Calculated properties

amorphous phase of In-Ga-Zn-O with 1:3:2 cation stoichiometry, Zn atom (with a share of the trapped electrons; neighbours O at 1.98, 2.02 and 2.10 Å; nearest metal Ga at 2.47 Å; 1.61 Å from the defect) at an O vacancy with one H 3.9 Å away (charge -1; as H on metal; the missing O was bonded to 1 Ga and 3 Zn; the metals nearest to the vacant site are Ga at 1.6 Å, Zn at 1.6 Å, Ga at 2.0 Å, Ga at 3.2 Å and Ga at 3.3 Å)
functional: r2SCAN
remark: such values missed their lab check; a learned potential made the glass; it may ionize in a larger cell; metals trap two of the electrons, and in HSE06 such forms are almost never as stable as charge +1
⁶⁷Zn quadrupole coupling constant (C_Q): 25.2 MHz
ηQ: 0.27

Q³ α-cristobalite SiO2(101) surface (4.9 SiOH nm⁻²), band of the bend of OH bonded to Si (mixed with the skeletal bend at CH bonded to two C and Hf; the lower in wavenumber of 2 such; one mode per cell) at the reacting site after the step O-H* + Hf(MeCp)2Me(OMe) → O-Hf(MeCp)2(OMe)* + CH4, supercell cross-section 1.6 nm²
functional: rev-vdW-DF2
remark: not checked against measurements; the product may have lower forms
infrared intensity per cell for polarization perpendicular to the surface: 34 km/mol

N in a subsurface interstitial site of stepped Rh(211), 1.4 N atoms/nm², lowest-energy site within 2.15 Å below the surface
functional: RPBE on rescaled rev-vdW-DF2 geometries
remark: the same calculation in rev-vdW-DF2 missed its lab check on pure metals
solution energy of nitrogen with respect to gaseous NH3 less 3/2 H2 (exothermic negative): 1.78 eV
energy relative to the adsorbed state N*: 1.35 eV

diamond-cubic Ge in Fd-3m, W on Ge's site, net spin 2 μB at charge 0 and 1 μB at charge -1
functional: DD-r2SCAN
remark: the spin is unsure
generalized coordinate change ΔQ, charge states 0/-1: 1.12 amu^½ Å
largest shift in atomic position between the relaxed 0 and -1 charge states: 0.05 Å

Li and Zr co-doped wurtzite GaN (8.33% and 16.7% of cation sites, respectively), σ = 0, single SQS configuration, Ga36Zr8Li4N48
functional: r2SCAN+rVV10
effective coordination number (ECN) of Ga: 3.9
average length of bonds to Ga: 1.951 Å
effective coordination number (ECN) of Zr: 4.0
average length of bonds to Zr: 2.063 Å
effective coordination number (ECN) of Li: 3.9
average length of bonds to Li: 2.070 Å

amorphous Ga-Zn mixed oxide with a molar Ga-to-Zn ratio of 5:1, O atom (bonded to 3 Ga; 3.22 Å from the defect) at an O vacancy (charge +2; the missing O was bonded to 3 Ga; nearest metals Ga at 2.0 Å, Ga at 2.1 Å, Ga at 2.7 Å, Ga at 2.9 Å and Ga at 3.3 Å)
functional: LAK on r2SCAN geometries
remark: such values missed their lab check; a learned potential made the glass; includes a lasting rearrangement of the glass
¹⁷O C_Q: 5.37 MHz

cubic zinc selenide, Zn-site Au (Au_Zn), net magnetization 1 μB (q = 0), 0 μB (q = -1)
functional: HSE06
remark: such energies were too low in their lab check
Eem for electron capture at q = 0 (vertical, if radiative): 1.49 eV
vertical optical transition energy for electron ionization at q = -1: 1.92 eV
classical (Franck-Condon) emission energy for radiative hole capture at charge -1: 0.50 eV
E_opt (vertical), hole photoionization to the valence band from charge 0: 0.93 eV

cubic yttria, Hf-Si pair (Hf_Y–Si_Y), charge state -1, C1 symmetry
functional: HSE06 at r2SCAN's lattice
interatomic distance d_Si–O from the defect Si, averaged over 2 adjacent O atoms: 1.712 Å

the reaction Ir(C2H4)2(acac)* → Ir(C2H4)(acac)* + C2H4* on Ir(211) precovered with 2.2 B per nm², 1.82 nm² cell, acac: acetylacetonate
functional: optB88-vdW//rev-vdW-DF2
remark: the same calculation in rev-vdW-DF2 missed its lab check on clean surfaces' barriers; it may split as it lands; DFT didn't follow the whole path
transition-state energy relative to the adsorbed reactant: 0.19 eV

tungsten carbide in P-6m2, N interstitial migration, N on the C site with that C atom displaced, fastest direction (nearly isotropic), 1 bar N2, dilute limit, no compound formation
functional: RPBE + harmonic transition-state theory on rescaled r2SCAN geometries and vibrations
remark: not checked against measurements; a lower path may have been missed
log10 permeability in atoms/(m·s) at 100 °C: -70.5
log10 permeability in atoms/(m·s) at 400 °C: -30.8
log10 permeability in atoms/(m·s) at 800 °C: -12.3

monoclinic HfO2(001)/amorphous SiO2 stack, O atom (bonded to 3 Si at 1.79 to 1.84 Å; 3.9 Å from the defect's centre; 4.8 Å into the amorphous SiO2 from the other interface) at an O vacancy (charge +2; 6.2 Å into the amorphous SiO2 from the interface) in a stack
functional: HSE06 ΔSCF
remark: atoms' shifts narrowly missed their lab check; one small model of the interface; includes a wider rearrangement of the stack; not converged with the cell's size
O 1s BE shift vs. the same atom without the defect: 2.45 eV

gallium interstitial near the heterointerface of an amorphous Al2O3 film on amorphous InGa3Zn2O8, 5.2 Å inside a-Al2O3 from interface 2, O coordination number 4 (q = +3) and 1 (q = +1)
functional: HISS
remark: one site in one model; one charge is only metastable; the same calculation in HSE06 missed its lab check
(+3/+2) charge transition level above the VBM of amorphous InGa3Zn2O8: 4.24 eV
(+3/+1) charge transition level above the VBM of amorphous InGa3Zn2O8: 4.03 eV
(+2/+1) charge transition level above the VBM of amorphous InGa3Zn2O8: 3.82 eV

VAl3 in I4/mmm, cleavage on the (101) plane, D022 structure, cut between atomic planes 0.85 Å apart, with Al outermost on both sides
functional: r2SCAN
remark: r2SCAN probably overstates the clean faces' magnetism
maximum local magnetic moment at a rigid opening of 0.6 Å: 0.36 Bohr magnetons
maximum local magnetic moment at a rigid opening of 0.8 Å: 0.72 Bohr magnetons
maximum local magnetic moment at a rigid opening of 1.05 Å: 1.05 Bohr magnetons
maximum local magnetic moment at a rigid opening of 1.4 Å: 1.66 Bohr magnetons
maximum local magnetic moment at a rigid opening of 1.9 Å: 1.78 Bohr magnetons
maximum local magnetic moment at a rigid opening of 2.6 Å: 1.85 Bohr magnetons

ferroelectric orthorhombic hafnia, C-Y pair (C_O–Y_Hf), charge 0, spin 1/2, on the O site with 4 Hf at a mean 2.18 Å, about C1 symmetry, nucleus: C with 1 O at 1.44 Å, 3 Hf at 2.21 to 2.38 Å and 1 Y at 2.59 Å, part of the defect and with the most spin
functional: r2SCAN on HSE06 geometries
remark: the electron may be partly the host's own
Voronoi spin population of the atom: 0.657 electrons

InAl7N8 in Cm, Al-site P (P_Al), ordered compound, not a random alloy, Wyckoff site 2a, 4 × N at d_avg = 1.91 Å
functional: r2SCAN with HSE06 band edges
remark: a charge may not be stable; a further charge may be stable
lowest value of q among the stable charge states: -2 e

elementary step CCHCHCHC* + * → CHCHCHC* + C* on Pt(111)
functional: r2SCAN+rVV10//rev-vdW-DF2
remark: not checked against measurements
reaction energy for separately adsorbed reactants and products: 0.42 eV

β-PbF2(111), top Pb atom (originally bonded to 7 F) carrying 2 NMe2 (the surface has 2 F fewer), 1.35 nm² cell
functional: r2SCAN+rVV10
q_Bader(Pb): 1.43 e
total Bader charge on the ligands: -1.14 e
displacement of the Pb atom away from the surface: 0.22 Å
shortest bond length between the Pb atom and the surface: 2.32 Å
number of bonds still linking the Pb atom to the surface: 1

splitting of surface-bound SiH3CH3 into adsorbed SiH2CH3 and one hydrogen adatom on the silicon-terminated (110) face of Mo3Si precovered with 11.1 carbon atoms per square nanometer, cell cross-section 1.35 nm^2
functional: harmonic transition-state theory on rev-vdW-DF2
remark: this method missed its lab check on clean surfaces' barriers; the surface itself rearranges; the layer rearranges into a lower form than its reference; an adsorbed state may be short-lived; it may split as it lands; the layer has a lower arrangement that the search missed; counts from the reactant's rearranged layer; may include a further rebuilding of the surface
200 °C forward rate constant, log10(k/s⁻¹): 7.0
300 °C forward rate constant, log10(k/s⁻¹): 7.8
400 °C forward rate constant, log10(k/s⁻¹): 8.4

rhombohedral LaAlO3 in R-3c, B on La's site
functional: r2SCAN with HSE06 band edges + a polaron self-interaction correction
remark: r2SCAN misplaces the host's 4f levels; a lower state may be missing; the host's gap may be too narrow
charge-state transition level (+1/0) referenced to the VBM: 0.70 eV
charge-state transition level (+1/0) under the CBM: 4.62 eV

V_O near the m-ZrO2(001)/a-SiO2 interface, interface 2, depth 6.2 Å into a-SiO2, 2 silicon neighbors
functional: HSE06
remark: one site in one model; a metastable level; includes a wider rearrangement of the stack; this method missed its lab check
E(+1/0) − Ev, m-ZrO2: 2.26 eV
ε(+1/0) below the conduction band minimum of monoclinic ZrO2: 2.95 eV
(+1/0) charge transition level above the VBM of amorphous SiO2: 2.87 eV
separation between the amorphous SiO2 conduction-band edge and the +1/0 trap level, EC − Et: 4.61 eV

amorphous InGa3Zn2O8 with an amorphous HfO2 overlayer, O atom (bonded to 1 Zn at 1.97 Å and 3 Hf at 2.00 to 2.58 Å; 3.6 Å from the defect's centre; 1.6 Å into the amorphous HfO2 from the interface) at an O vacancy (charge +2; 1.1 Å into the amorphous HfO2 from the interface) in a stack
functional: HSE06 ΔSCF
remark: atoms' shifts narrowly missed their lab check; one small model of the interface; includes a wider rearrangement of the stack
O 1s BE shift vs. the same atom without the defect: 0.70 eV

MgZnSe2 in P-4m2, N at an interstitial site (N_i), alloy with an ordered atomic arrangement
functional: r2SCAN+rVV10 with HSE06 band edges
remark: a lower state may be missing
ZPL (h⁺ capture at q = -1): 1.49 eV
Franck–Condon relaxation energy on hole trapping by the -1 charge state: 0.57 eV
average phonon energy for hole capture in charge state -1: 38 meV
classical barrier height Eb for nonradiative h⁺ capture at q = -1: 0.36 eV
emission bandwidth at room temperature for hole capture by a center of charge -1: 0.44 eV

Sb-substituted InAs (F-43m, As-site dopant fraction 6.25%, dopant concentration 1.1×10²¹ cm⁻³), periodically repeated neutral impurity, at the pure host's r2SCAN+rVV10 lattice constants, SOC not included
functional: TASK on r2SCAN geometries
remark: not checked against measurements
ratio of free-carrier concentration in the host bands to dopant concentration: 0.00

diffusion of the pair of substitutional Ag and a vacancy on Si sites along the (211) twin boundary in C11b MoSi2
functional: RPBE
remark: not checked against measurements
migration energy along [1-20]: 2.18 eV
migration energy along [21-5]: 2.18 eV
migration barrier along the easiest direction, referenced to bulk: 1.40 eV